First-principles data

r²SCAN gives low-cristobalite GaPO₄ (at a temperature of 300 K) a frequency below which heat is carried in 100 nm grains (50%) of 69 cm-1 and a frequency below which heat is carried in 100 nm grains (90%) of 141 cm-1. r²SCAN gives substitutional Sr on the La site complexed with substitutional N on the O site in rhombohedral LaAlO₃ (remark: the host may rearrange around N_O–Sr_La(+1)) a transition level above valence band (+2/+1) of 0.44 eV and a transition level above valence band (+1/-1) of 0.65 eV. r²SCAN gives TaW [C2/m] a lowest plasmon of 22.76 eV. r²SCAN predicts that Pd₃PtCu₄ [P4/mmm] has a field gradient Vzz (Pt) of 1.72 ×10²¹ V/m² and a field gradient's asymmetry (Pt) of 0.00. r²SCAN predicts that Y₂SbO₂ [I4/mmm] has a daylight through a 10 nm film of 86 %. r2SCAN with HSE06 band edges gives a Zr vacancy in La₂Zr₂O₇ [Fd3̄m] (in the growth environment that most promotes this defect) a formation energy with Fermi level at valence band top (charge +4) of 1.09 eV and a formation energy with Fermi level at valence band top (charge +3) of 2.02 eV. r2SCAN+rVV10 predicts that TiAl(101) on KBr(001) (rock salt structure) has a spacing of 3.05 Å. r2SCAN with HSE06 band edges predicts that N on O's site in Y6WO12 [R-3] (site 18f at 0.04 0.18 0.89, in the growth that favours it most) has a formation energy with Fermi level at valence band top (charge 0) of 2.68 eV. HSE06 with spin–orbit coupling gives hole transport in half-Heusler TiRhBi a highest power factor over relaxation time (300 K) of 11 ×10¹⁰ W/(m K² s), a highest power factor over relaxation time (600 K) of 37 ×10¹⁰ W/(m K² s) and a highest power factor over relaxation time (900 K) of 70 ×10¹⁰ W/(m K² s). r2SCAN with spin–orbit coupling predicts that orthorhombic Sr₂Si (remark: The undoped crystal's own electrons and holes change the coefficient by 10 μV/K or more up to 10¹⁸ per cm³ at 600 K and up to 10¹⁹ at 900 K, and the second set's often at heavier doping and lower temperature too. Those values, of which some even have their sign reversed, hang on the gap, and on giving electrons and holes the same relaxation time. r2SCAN usually makes a gap too narrow) has a undoped conductivity over relaxation time (300 K) of 1.1e-05 ×10¹⁸ per Ω m s.